Computed values

We ran r²SCAN on La2RuAgIn [P21/m] and found that its main component Vzz of the EFG tensor at Ru is -16.1 ×10²¹ V/m², its Ru quadrupolar asymmetry parameter ηQ is 0.15, its magnitude of e²qQ/h at the Ru site is 179 MHz, its maximum ruthenium nuclear quadrupole resonance (NQR) frequency is 53.5 MHz, its main component Vzz of the EFG tensor at Ag is 7.90 ×10²¹ V/m² and its Ag quadrupolar asymmetry parameter ηQ is 0.82.
When Na2CaCoO4 [I-4] is calculated with r²SCAN+U, the main component Vzz of the EFG tensor at Ca is 1.09 ×10²¹ V/m², the Ca quadrupolar asymmetry parameter ηQ is 0.01, the magnitude of e²qQ/h at the Ca site is 1.08 MHz, the maximum calcium nuclear quadrupole resonance (NQR) frequency is 0.231 MHz, the main component Vzz of the EFG tensor at Co is -5.16 ×10²¹ V/m² and the Co quadrupolar asymmetry parameter ηQ is 0.00.
We ran r²SCAN on calcium difluoride (CaF2) [P42/mnm] and found that its main component Vzz of the EFG tensor at Ca is 2.60 ×10²¹ V/m², its Ca quadrupolar asymmetry parameter ηQ is 0.42, its magnitude of e²qQ/h at the Ca site is 2.56 MHz, its maximum calcium nuclear quadrupole resonance (NQR) frequency is 0.540 MHz, its main component Vzz of the EFG tensor at F is -1.55 ×10²¹ V/m² and its F quadrupolar asymmetry parameter ηQ is 0.06.
When ZrTa2Mo [Immm] is calculated with r²SCAN, the main component Vzz of the EFG tensor at Zr is 5.40 ×10²¹ V/m², the Zr quadrupolar asymmetry parameter ηQ is 0.84, the magnitude of e²qQ/h at the Zr site is 23.0 MHz, the maximum zirconium nuclear quadrupole resonance (NQR) frequency is 6.23 MHz, the main component Vzz of the EFG tensor at Ta is 5.32 ×10²¹ V/m² and the Ta quadrupolar asymmetry parameter ηQ is 0.55.
When ThRhSiH [P4/nmm] is calculated with r²SCAN, the main component Vzz of the EFG tensor at Si is 0.69 ×10²¹ V/m², the Si quadrupolar asymmetry parameter ηQ is 0.00, the main component Vzz of the EFG tensor at H is -0.09 ×10²¹ V/m², the H quadrupolar asymmetry parameter ηQ is 0.00, the magnitude of e²qQ/h at the H site is 0.0063 MHz and the maximum hydrogen nuclear quadrupole resonance (NQR) frequency is 0.0047 MHz.
We ran r²SCAN on La2MgFe2 [Cmmm] and found that its main component Vzz of the EFG tensor at La is 4.37 ×10²¹ V/m², its La quadrupolar asymmetry parameter ηQ is 0.77, its magnitude of e²qQ/h at the La site is 21.8 MHz, its maximum lanthanum nuclear quadrupole resonance (NQR) frequency is 4.37 MHz, its main component Vzz of the EFG tensor at Mg is -1.59 ×10²¹ V/m² and its Mg quadrupolar asymmetry parameter ηQ is 0.00.
When Rb5OBr [C2/c] is calculated with r²SCAN+rVV10, the main component Vzz of the EFG tensor at O is 1.54 ×10²¹ V/m², the O quadrupolar asymmetry parameter ηQ is 0.47, the magnitude of e²qQ/h at the O site is 0.951 MHz, the maximum oxygen nuclear quadrupole resonance (NQR) frequency is 0.274 MHz, the main component Vzz of the EFG tensor at Br is 2.28 ×10²¹ V/m² and the Br quadrupolar asymmetry parameter ηQ is 0.54.
We ran r²SCAN on Sr6In2N [Fm-3m] and found that its main component Vzz of the EFG tensor at Sr is -5.39 ×10²¹ V/m², its Sr quadrupolar asymmetry parameter ηQ is 0.00, its magnitude of e²qQ/h at the Sr site is 39.8 MHz, its maximum strontium nuclear quadrupole resonance (NQR) frequency is 6.63 MHz, its main component Vzz of the EFG tensor at In is 0.00 ×10²¹ V/m² and its main component Vzz of the EFG tensor at N is 0.00 ×10²¹ V/m².
When Ti4MnAl3 [P4/mmm] is calculated with r²SCAN, the main component Vzz of the EFG tensor at Mn is 4.65 ×10²¹ V/m², the Mn quadrupolar asymmetry parameter ηQ is 0.00, the magnitude of e²qQ/h at the Mn site is 37.1 MHz and the maximum manganese nuclear quadrupole resonance (NQR) frequency is 11.1 MHz.
We ran r²SCAN on Hf2Pd4In3 [P-3m1] and found that its main component Vzz of the EFG tensor at Hf is 4.04 ×10²¹ V/m², its Hf quadrupolar asymmetry parameter ηQ is 0.00, its magnitude of e²qQ/h at the Hf site is 330 MHz and its maximum hafnium nuclear quadrupole resonance (NQR) frequency is 70.6 MHz.
When Zn2(O2)F4 [C2/m] is calculated with r²SCAN+rVV10, the main component Vzz of the EFG tensor at Zn is 3.81 ×10²¹ V/m², the Zn quadrupolar asymmetry parameter ηQ is 0.02, the magnitude of e²qQ/h at the Zn site is 11.3 MHz, the maximum zinc nuclear quadrupole resonance (NQR) frequency is 3.38 MHz, the main component Vzz of the EFG tensor at O is 14.3 ×10²¹ V/m² and the O quadrupolar asymmetry parameter ηQ is 0.00.
We ran r²SCAN on MgFe4Ge6 [I-42m] and found that its main component Vzz of the EFG tensor at Mg is 1.63 ×10²¹ V/m², its Mg quadrupolar asymmetry parameter ηQ is 0.21, its magnitude of e²qQ/h at the Mg site is 7.86 MHz, its maximum magnesium nuclear quadrupole resonance (NQR) frequency is 2.34 MHz, its main component Vzz of the EFG tensor at Fe is 2.41 ×10²¹ V/m² and its Fe quadrupolar asymmetry parameter ηQ is 0.01.
When SrAgIn3 [I4mm] is calculated with r²SCAN, the main component Vzz of the EFG tensor at Sr is 2.89 ×10²¹ V/m², the Sr quadrupolar asymmetry parameter ηQ is 0.00, the magnitude of e²qQ/h at the Sr site is 21.3 MHz, the maximum strontium nuclear quadrupole resonance (NQR) frequency is 3.55 MHz, the main component Vzz of the EFG tensor at Ag is -3.91 ×10²¹ V/m² and the Ag quadrupolar asymmetry parameter ηQ is 0.00.
We ran r²SCAN+U+rVV10 on MnGa2Cl8 [Pc] and found that its main component Vzz of the EFG tensor at Mn is -0.91 ×10²¹ V/m², its Mn quadrupolar asymmetry parameter ηQ is 0.14, its magnitude of e²qQ/h at the Mn site is 7.26 MHz and its maximum manganese nuclear quadrupole resonance (NQR) frequency is 2.17 MHz.
We ran r²SCAN on U2ReSi3 [P63/mmc] and found that its main component Vzz of the EFG tensor at Re is -5.56 ×10²¹ V/m², its Re quadrupolar asymmetry parameter ηQ is 0.00, its magnitude of e²qQ/h at the Re site is 261 MHz, its maximum rhenium nuclear quadrupole resonance (NQR) frequency is 78.3 MHz, its main component Vzz of the EFG tensor at Si is -4.42 ×10²¹ V/m² and its Si quadrupolar asymmetry parameter ηQ is 0.71.
When KY2AgS4 [Cmcm] is calculated with r²SCAN, the main component Vzz of the EFG tensor at Y is 1.77 ×10²¹ V/m² and the Y quadrupolar asymmetry parameter ηQ is 0.33.